Calculated properties

According to DFT-r2SCAN, orthorhombic BeRe2Si3 (No. 38) has an atomic volume of 12 Å^3/atom.
According to RPBE against the same mixture relaxed again, trigonal NiPt5Sr3 (No. 164) (compare: mixture) has an E_RPBE(compound) − E_RPBE(competing-phase mixture) of 28 meV atom⁻¹.
According to r2SCAN+rVV10, orthorhombic Bi2SSe2 (No. 62) has a modulus of rigidity of 13 GPa and a tensile modulus of 34 GPa.
According to DFT-r2SCAN, tetragonal Fe2Ga9RuSc3 (No. 123) has a maximum magnetic moment on an individual atom of 2.20 μ_B, a magnetization of 0.00 T, an absolute spin polarisation at the Fermi level of 0.00 % and a FM stabilisation energy against the most favourable competing order of -121 meV per magnetic atom.